Computed values

We ran GGA-PBEsol on orthorhombic WHf₂Si₂Ge (Cmmm) (remark: doubtful: it relaxed to a cell whose proportions differ from the given one's by over 8%) and found that its volume per atom is 16.3 Å³ per atom.
When cubic RuFe₇ (Fm-3m) is calculated with r²SCAN, the spin polarisation of the electronic states near the Fermi level is -53.62 % and the maximum atom-resolved spin moment is 2.996 μB.
When rhombohedral AlBi₃O₆ (R3) (under 9 GPa) is calculated with mBJ (remark: doubtful), the m_h* (harmonic average over directions) is 1.311 m₀.
When a sheet of AgSbGa2S5 (+1% biaxial strain in its plane) is calculated with PET-OMat-S (machine-learned potential), the strain energy E_s is 1.039 meV per atom and the mean in-plane 2D stress (positive = tensile) is 1.211 N/m.
When tetragonal Pt₂PuSi₂ (P4/nmm) ((001)-plane biaxial strain: +1.5%) is calculated with HSE (remark: not the ground state), the net spin moment is 1.09 μB/atom.
We ran r²SCAN on orthorhombic Ni₃PtCuCo₃ (Fmmm) and found that its DOS near E_F (about ±0.4 eV) is 0.885 states/eV per atom, its spin polarisation of the electronic states near the Fermi level is -65.37 % and its maximum atom-resolved spin moment is 2.028 μB.
We ran GLLB-SC on triclinic Ge₄H₆Cl₁₀Si₄ (P-1) and found that its computed lowest direct band-gap energy E_dir is 6.091 eV.
We ran HSE on orthorhombic Fr₂Sb₃ (Fmmm) and found that its computed energy gap is 0.57 eV.
When HfTiAu2 (C2/m) (+3.6% uniaxial strain along [100]) is calculated with r²SCAN, the computed energy gap is 0.00 eV.
When hexagonal PbCuDy (P6₃mc) is calculated with GGA-PBEsol, the net spin moment is 1.60 μB/atom.
When orthorhombic AgCoTa (Cmcm) (uniaxial strain ∥ [010]: +1.6%) is calculated with GGA-PBEsol, the DOS near E_F (about ±0.2 eV) is 0.627 states/eV per atom, the strain energy E_s is 1.812 meV per atom and the stress along the uniaxial loading direction (positive for tension) is 2.557 GPa.
We ran HSE06+D3 on triclinic C₄H₅BrClN₃ (P-1) (remark: doubtful) and found that its m_h* (harmonic average over directions) is 1.823 m₀.
When cubic RbF (Fm-3m) (keeping the CsF lattice) is calculated with LDA, the electron band mass is 0.48 m₀.
When cubic ZnAgCr₄S₈ (F-43m) is calculated with PET-OMat-S (machine-learned potential) (remark: without LO-TO splitting), the top zone-centre optical mode is 379 cm^-1.
When rhombohedral Al₂Mo₅C₂N (R-3m) (under 15 GPa) is calculated with GGA-PBEsol, the DOS near E_F (about ±0.2 eV) is 0.772 states/eV per atom.
We ran DD-r2SCANH on fcc Ar (Fm-3m) and found that its computed lowest direct band-gap energy E_dir is 14.45 eV. Experimentally, it has a band gap of 14.2 eV (fcc).